Ta3Mo4Cr [P4/mmm], Co substituting for Cr, 1 in 4 | PBEsol+DMFT | largest lasting moment of a d shell in the paramagnet: 0.852 μB | largest instantaneous moment of a d shell: 1.945 μB
triclinic As<sub>2</sub>Cu<sub>5</sub>O<sub>10</sub> [P-1] | PBEsol+DMFT | largest lasting moment of a d shell in the paramagnet: 0.887 μB | largest instantaneous moment of a d shell: 0.951 μB
monoclinic Ca<sub>2</sub>NiO<sub>6</sub>W(010) surface [P2<sub>1</sub>/c], 11.0 Å thick film | PBEsol+DMFT | largest lasting moment of a d shell in the paramagnet: 1.868 μB | largest instantaneous moment of a d shell: 1.910 μB
rhombohedral F<sub>3</sub>LiNi [R-3] | PBEsol+DMFT | largest lasting moment of a d shell in the paramagnet: 1.931 μB | largest instantaneous moment of a d shell: 1.948 μB
rhombohedral Al<sub>2</sub>BiO<sub>6</sub>Ti [R3] | PBEsol+DMFT | largest lasting moment of a d shell in the paramagnet: 0.970 μB | largest instantaneous moment of a d shell: 1.304 μB
tetragonal AuInRh<sub>2</sub> [P4/mmm], substitutional gallium on the gold site (Ga<sub>Au</sub>), 25% Ga doping | PBEsol+DMFT | largest lasting moment of a d shell in the paramagnet: 0.119 μB | largest instantaneous moment of a d shell: 1.178 μB
tetragonal triiron silicide [P4/mmm] | PBEsol+DMFT | largest lasting moment of a d shell in the paramagnet: 2.180 μB | largest instantaneous moment of a d shell: 2.499 μB
cubic MnRuSiTi [F-43m], substitutional gallium on the silicon site (Ga<sub>Si</sub>), substituted fraction x = 1/8 | PBEsol+DMFT | largest lasting moment of a d shell in the paramagnet: 1.018 μB | largest instantaneous moment of a d shell: 2.107 μB
monoclinic Co<sub>6</sub>Ga<sub>4</sub>GeSn<sub>3</sub> [C2] | PBEsol+DMFT | largest lasting moment of a d shell in the paramagnet: 0.289 μB | largest instantaneous moment of a d shell: 1.379 μB | mass enhancement of the quasiparticles: 1.504
hexagonal B<sub>4</sub>RuW(11-20) surface [P-6m2], 8.7 Å thick film | PBEsol+DMFT | largest lasting moment of a d shell in the paramagnet: 0.082 μB | largest instantaneous moment of a d shell: 1.537 μB | mass enhancement of the quasiparticles: 1.052
tetragonal CrPt<sub>12</sub>Ti<sub>3</sub> [P4/mmm], neutral vacancy on the titanium sublattice (V<sub>Ti</sub>) (site 1 of 2), 32-site supercell | PBEsol+DMFT | largest lasting moment of a d shell in the paramagnet: 4.072 μB | largest instantaneous moment of a d shell: 4.200 μB
rhombohedral CaNi<sub>4</sub>O<sub>8</sub> [R-3m], substitutional tin on the nickel site (Sn<sub>Ni</sub>) (site 1 of 2), substituted fraction x = 1/8 | PBEsol+DMFT | largest lasting moment of a d shell in the paramagnet: 1.746 μB | largest instantaneous moment of a d shell: 1.823 μB